Simulation summary

| compound | symmetry | method | remark | result | observed |
|---|---|---|---|---|---|
| La2Hf2O7 pyrochlore | - | r²SCAN+D3 | - | maximum phonon frequency at Γ with the non-analytical term correction 762 cm-1 | - |
| rocksalt NbC | Fm-3m | optB86b-vdW | the same as without the splitting, since it is a metal in optB86b-vdW | maximum phonon frequency at Γ with the non-analytical term correction 530 cm-1 | - |
| ZnTe | F-43m | PBE | - | maximum phonon frequency at Γ with the non-analytical term correction 194 cm-1; ωLO(q → 0) 194 cm-1 | zone-centre LO phonon 205 cm⁻¹ (zincblende, 300 K) |
| beta-Cs2SO4 | - | r²SCAN, harmonic | - | maximum phonon frequency at Γ with the non-analytical term correction 1152 cm-1 | - |
| RbClO3 | R3m | PBEsol | - | maximum phonon frequency at Γ with the non-analytical term correction 1002 cm-1 | - |
| wurtzite ZnO | - | r2SCAN | - | maximum phonon frequency at Γ with the non-analytical term correction 567 cm-1 | zone-centre LO phonon 575 cm⁻¹ (A1, approximate, 0.2-0.8 at.% Mn-implanted, annealed at 700 °C, Raman scattering) |
| ZrSnS3 | Pnma | PBEsol, harmonic, on the crystal relaxed again in that | - | maximum phonon frequency at Γ with the non-analytical term correction 331 cm-1 | - |
| WTe2 | Pmn21 | PBEsol | the same as without the splitting, since it is a metal in PBEsol | maximum phonon frequency at Γ with the non-analytical term correction 237 cm-1 | - |
| 2H-WSe2 | P63/mmc | r²SCAN+rVV10 | - | maximum phonon frequency at Γ with the non-analytical term correction 311 cm-1 | - |
| TbMnO3 | Pnma | r²SCAN+D3 | with HSE06's ε∞ | maximum phonon frequency at Γ with the non-analytical term correction 737 cm-1 | - |
| T′-phase Nd2CuO4 | - | revTPSS | the same as without the splitting, since it is a metal in revTPSS | maximum phonon frequency at Γ with the non-analytical term correction 506 cm-1 | - |
| alpha-Na2IrO3 | - | MS2 | the same as without the splitting, since it is a metal in MS2 | maximum phonon frequency at Γ with the non-analytical term correction 571 cm-1 | - |
| alpha-KHF2 | I4/mcm | PBE | - | maximum phonon frequency at Γ with the non-analytical term correction 1722 cm-1 | - |
| ZnAl2O4 spinel | Fd-3m | r²SCAN+rVV10 | - | maximum phonon frequency at Γ with the non-analytical term correction 836 cm-1 | - |
| Ta2AlC MAX phase | P63/mmc | HSEsol | the same as without the splitting, since it is a metal in HSEsol | maximum phonon frequency at Γ with the non-analytical term correction 705 cm-1 | - |
| GdFeO3 | Pnma | HSEsol | - | maximum phonon frequency at Γ with the non-analytical term correction 682 cm-1 | - |